| Compound | System | Functional | σ_n at ε = 30% [GPa] | σ_n at ε = 33% [GPa] |
|---|---|---|---|---|
| a perfect crystal of fcc Cu | pulled normal to (22-1) at 0 K with the lateral lattice held and no shear, in its smallest cell, which allows no slip, tension positive | DFT-r2SCAN | 22.4 | 21.5 |